Calculated properties

1. Ca in place of Hf at the 180° domain wall on (010) in polar orthorhombic (Pca21) Hf0.5Zr0.5O2, with the tetragonal pattern reversed and the polar layers in register, which is locally Pbca, cations ordered in planes that alternate along c, charge -2, defect at (0, 0, 0) of the non-polar parent's cell, one defect per 53 Å² of wall, wall moving with oxygen crossing the cation plane: r2SCAN+rVV10 (remark: not checked against measurements; uncorrected for its images' field, which can attract the wall) barrier for the wall to step through the defect (easier direction) 0.848 eV, barrier for the wall to step through the defect (harder direction) 0.907 eV, highest overall climb for the wall to pass the defect (easier direction) 0.849 eV, highest overall climb for the wall to pass the defect (harder direction) 0.915 eV
2. surface reaction MoOF$_{3}$_ads → MoOF$_{2}$_ads + F_ads on single-crystal Mo(110): RPBE//rev-vdW-DF2 activation barrier from the adsorbed reactant 0.64 eV
3. aqueous reaction between the OH⁻ anion and GeH$_{3}$-H that breaks the Ge–H bond, 3 added explicit waters, c(etchant) = 1 mol/L, along the associative path: LC-ωPBE-D3(BJ)/SMD//B3LYP-D4 (remark: this method missed its lab check; in ωB97M-V/SMD it lies below a neighboring minimum, so is no barrier from that side) Gibbs energy of the first transition state relative to the separated reactants (Ge-O forms, 25 °C) 109.4 kJ/mol
4. wurtzite AlN in P63mc, Ge on N's site, charge +1, spin 1, about Cs symmetry, nucleus: N with 4 Al at 1.87 to 1.91 Å, 3.14 Å from the atom with the most spin, mean of 2 alike: r2SCAN on HSE06 geometries quadrupole coupling eQVzz/h of ¹⁴N 0.30 MHz, net spin on the atom (in its Voronoi cell) 0.080 electrons
5. NH$_{2}$- and NH-covered beta-phase Si$_{3}$N$_{4}$(0001) (6.0 and 6.0 per nm², respectively), Si atom (in ClH2Si; bonded to 2 H and Cl, and to N of the surface) of the adsorbed product of the step N-H* + SiH2Cl2 → N-SiH2Cl* + HCl, θ = 0.67 nm⁻²: r2SCAN ΔSCF on r2SCAN+rVV10 geometries (remark: its lab check passed, but had no case like this; the product may have lower forms) core-level Si 2p3/2 binding energy (from the vacuum level of the adsorbate-free surface, calibrated to one measured line) 105.92 eV, core-level Si 2p3/2 binding-energy shift (relative to the substrate's own line) 1.25 eV, initial-state part of the Si 2p3/2 shift (relative to the substrate's own line) 0.76 eV, final-state (screening) part of the Si 2p3/2 shift (relative to the substrate's own line) 0.49 eV
6. amorphous multicomponent oxide with In, Ga and Zn cations in a mole ratio of 4:2:3, O atom (neighbours In at 2.01 Å (which has 4 O), In at 2.17 Å (6 O), In at 2.30 Å (6 O), Zn at 2.32 Å (5 O); 2.28 Å from the defect) at an O vacancy (charge +2; the missing O was bonded to 2 In and 1 Zn; nearest metals Zn at 2.0 Å, In at 2.4 Å, In at 2.6 Å, In at 3.1 Å and Zn at 3.1 Å): r2SCAN with a full core hole (remark: such values missed their lab check; a learned potential made the glass) shift of the onset of the O K-edge absorption (relative to the same atom without the defect) -0.67 eV, shift of the centroid of the O K-edge absorption (relative to the same atom without the defect) 0.10 eV
7. a-Ga-Zn-O (cation ratio Ga:Zn = 2:1), Zn atom (neighbours O at 1.90, 1.94, 1.99 and 2.03 Å; nearest metal Ga at 3.04 Å; 2.77 Å from the defect) at interstitial H (charge 0; as H on metal; nearest metals Zn at 1.7 Å, Zn at 2.8 Å, Ga at 3.2 Å, Ga at 3.3 Å and Ga at 3.4 Å): LAK on r2SCAN geometries (remark: a learned potential made the glass; this form is never the stable one in HSE06) net s spin on the atom (in its PAW sphere) -0.003 electrons, net p spin on the atom (in its PAW sphere) -0.003 electrons, net d spin on the atom (in its PAW sphere) 0.003 electrons
8. S in fcc Cu at the Σ = 11 symmetric tilt boundary, GB plane (332), rotation axis [1$\bar{1}$0], Γ = 1/1.20 atoms/nm²: RPBE (remark: only its sign in r2SCAN was checked against measurements) Rice-Wang change in the work of separation per solute atom (negative if embrittling) (solute at its most stable site on either fracture surface) -1.60 eV
9. InH(NH$_{2}$) → InH + NH$_{2}$ (gas phase): ωB97M-V//ωB97X-D3(BJ) (remark: not checked against measurements) bond dissociation energy at 0 K 1.65 eV
10. Y-doped InGaZnO$_{4}$ (R3m, 6.25% of Ga sites, 7.7×10²⁰ cm⁻³), Ga and Zn ordered into separate layers, periodic impurities in the neutral charge state, lattice vectors from r2SCAN before doping, SOC off: r2SCAN (remark: not checked against measurements) band velocity relative to the undoped band's (corrected for the array's band folding, conduction band, at the level that one electron per dopant would reach) 0.99, spectral weight kept by the unfolded band (conduction band, at the level that one electron per dopant would reach) 97 %, share of the band on Y (conduction band, at the level that one electron per dopant would reach) 0.6 %, share of the band on the replaced atom before doping (conduction band, at the level that one electron per dopant would reach) 1.0 %
11. solid Sn(C10H18P2) (C10H18P2 has SMILES CC(C)(C)C1=PC(C(C)(C)C)=P1), molecular solid, space group: C2/c, formula units per primitive cell: 2: rev-vdW-DF2 (remark: this method missed its lab check on differences between like compounds; probably too high, as the crystal has no thermal expansion or disorder) sublimation entropy at 298 K and 1 bar 203 J/(mol K)
12. OH-terminated SiO$_{2}$(101) (α-cristobalite, single silanols, 4.9 OH nm⁻²), etch step (*O)3SnF + H2O(g) → (*O)2SnF(OH)···*OH (H2O adding across the Sn-O back bond; Sn in place of the reacting Si atom), 1.63 nm² surface cell: transition-state theory on HSE06-D3(BJ)//r2SCAN+rVV10 (remark: r2SCAN+rVV10 missed its lab check on barriers) log10 of the rate of crossing the barrier in s⁻¹ (from the gas at 1 Torr, per free site, 250 °C) 3.7, log10 of the rate of crossing the barrier in s⁻¹ (from the gas at 1 Torr, per free site, 600 °C) 3.0, log10 of the rate constant of crossing the barrier in s⁻¹ (from the adsorbed state, 25 °C) 3.3, log10 of the rate constant of crossing the barrier in s⁻¹ (from the adsorbed state, 250 °C) 7.5, log10 of the rate constant of crossing the barrier in s⁻¹ (from the adsorbed state, 600 °C) 9.7
13. InGaZnO$_{4}$ (amorphous, low density, 4.75 g/cm³), O atom (bonded to 2 In and 1 Ga; 3.57 Å from the defect) at an O vacancy holding two H (charge 0; as two H on metals; the missing O was bonded to 1 In, 1 Ga and 1 Zn; nearest metals Ga at 2.0 Å, Zn at 2.2 Å, In at 2.2 Å, Ga at 3.0 Å and Zn at 3.7 Å): r2SCAN (remark: such values missed their lab check; a learned potential made the glass) quadrupole coupling C_Q of ¹⁷O 5.54 MHz, field-gradient asymmetry η 0.07
14. Cu$_{2}$O(100) with bridging OH at an areal density of 5.6/nm², standing in for copper's native oxide, reaction [C6H6N]* + Ru(EtCp)2 → EtCp* + [C6H6N]Ru(EtCp) (Ru(EtCp)2 = bis(ethylcyclopentadienyl)ruthenium) at a full inhibitor layer of aniline (bound by aniline + OH* → C6H6N* + H2O; 4.2 per nm²), less one molecule per cell,, 1.43 nm² surface unit cell, gas-phase pressure of 10 Pa: transition-state theory on HSE06-D3(BJ)//r2SCAN+rVV10 (remark: not checked against measurements; a surface atom is drawn up, over an unknown barrier; from a constrained structure, not a true saddle; with estimated vibrations) log10 of the rate constant of the reaction from the adsorbed state in s⁻¹ (250 °C) -38.6
15. F solute at the CSL-matched Mo(110)‖Ti(0001) interface, A = 1.05 nm² per solute, coincidence lattice of 15:14 surface meshes, azimuthal rotation 0.4°, Ti strained by 1.4% and -0.6%: r2SCAN (remark: not checked against measurements; an idealized interface, with no sites tried inside the Ti; the partner has distorted; a lower, rearranged form isn't counted) segregation energy from a substitutional site in bulk Mo (negative if bound) (most stable site) -4.94 eV
16. amorphous In-Ga-Zn oxide (In:Ga:Zn = 1:3:6), Zn atom (bonded to 3 O; to 4 O without the defect; 2.01 Å from the defect) at an O vacancy (charge 0; the missing O was bonded to 1 Ga and 3 Zn; nearest metals Zn at 1.4 Å, Zn at 1.6 Å, Zn at 2.0 Å, Ga at 2.5 Å and Zn at 2.9 Å): HSE06 on r2SCAN geometries (remark: such values missed their lab check; a learned potential made the glass) quadrupole coupling C_Q of ⁶⁷Zn -11.0 MHz